| crystal | system | functional | remark | initial-state contribution to the In 1s binding energy shift from the average over In atoms in the defect-free film [eV] | initial-state indium 1s core-electron binding energy minus that of the same atom without the defect [eV] |
|---|---|---|---|---|---|
| a-InGaZnO4 at a low density of 4.75 g/cm³ | In atom (bonded to 4 O; 3.86 Å from the defect) at an O vacancy holding one H (charge +1; as H on metal; the missing O was bonded to 1 Ga and 3 Zn; nearest metals Ga at 1.7 Å, Zn at 2.0 Å, Zn at 2.3 Å, Zn at 2.6 Å and Ga at 3.8 Å) | r²SCAN | not checked against measurements; a learned potential made the glass; without the cell's charged background, about 0.2 eV higher per unit of positive charge; with the core hole its sign may differ | 0.41 | 0.20 |